WTeS, freestanding sheet
functional: GGA-PBEsol
electron affinity: 3.5 eV

ordered HfS<sub>1.5</sub>Se<sub>0.5</sub>, freestanding sheet
functional: r²SCAN
electron affinity: 5.0 eV

WSe<sub>2</sub>, freestanding sheet
functional: HSE06@PBE
electron affinity: 3.1 eV

AlGa<sub>2</sub>Sb<sub>3</sub>S<sub>9</sub>, freestanding sheet
functional: HSE06
remark: doubtful
electron affinity: 4.8 eV

Sn<sub>2</sub>BiPCl<sub>2</sub>, freestanding sheet
functional: r²SCAN
remark: doubtful
electron affinity: 4.1 eV

SnGeBi<sub>4</sub>Te<sub>8</sub>, freestanding sheet, uniaxial strain of -1% in the sheet plane, transverse to the shortest primitive vector
functional: LDA
remark: doubtful
electron affinity: 5.0 eV

BiSbSTe<sub>2</sub>, freestanding sheet, under an in-plane biaxial strain of +0.5%
functional: GGA-PBE
electron affinity: 4.5 eV

MoTe<sub>2</sub>, freestanding sheet
functional: GGA-PBEsol
electron affinity: 3.7 eV

ordered PtS<sub>0.5</sub>Se<sub>1.5</sub>, freestanding sheet
functional: GGA-PBEsol
remark: doubtful
electron affinity: 4.3 eV

CaH4MgO4, sheet
functional: GGA-PBE
electron affinity: 1.3 eV

WTe<sub>2</sub>, freestanding sheet
functional: r²SCAN
electron affinity: 3.7 eV

ZrSe<sub>2</sub>, freestanding sheet
functional: PBE0@PBE
electron affinity: 4.4 eV

ordered W<sub>0.5</sub>Mo<sub>0.5</sub>S<sub>2</sub>, freestanding sheet, uniaxially strained in-plane by +3%, normal to a shortest lattice vector, remaining dimensions unchanged
functional: HSE03
electron affinity: 4.2 eV

BiOI, freestanding sheet, uniaxial Δa/a<sub>0</sub> = +3% at fixed transverse dimensions, with a the shortest lattice vector
functional: RPBE
electron affinity: 4.6 eV

Sn2S3Se, sheet, +3% biaxial strain in its plane
functional: LDA
remark: doubtful
electron affinity: 5.6 eV

MnBr2, sheet, +1% biaxial strain in its plane
functional: GGA-PBEsol
electron affinity: 4.5 eV

PbBi<sub>2</sub>Se<sub>4</sub>, freestanding sheet, uniaxially strained in-plane by +3%, normal to a shortest lattice vector, remaining dimensions unchanged
functional: HSE06@PBE
electron affinity: 5.1 eV

GeSSe, freestanding sheet
functional: HSE06@PBE
remark: doubtful
electron affinity: 5.4 eV

SnPtS<sub>4</sub>, freestanding sheet
functional: r²SCAN
electron affinity: 4.9 eV

ScSbSe<sub>2</sub>Te, freestanding sheet
functional: RPBE
remark: doubtful
electron affinity: 4.8 eV

LiBr, freestanding sheet
functional: HSE06
electron affinity: 1.6 eV

GeSb<sub>2</sub>Te<sub>4</sub>, freestanding sheet, keeping the SnSb<sub>2</sub>Te<sub>4</sub> lattice
functional: r²SCAN
electron affinity: 4.3 eV

LuTlAsCl, sheet
functional: r²SCAN+D4
remark: doubtful
electron affinity: 3.0 eV

ZrS<sub>2</sub>, freestanding sheet, under an in-plane biaxial strain of +3%
functional: HSE06@PBE
electron affinity: 5.4 eV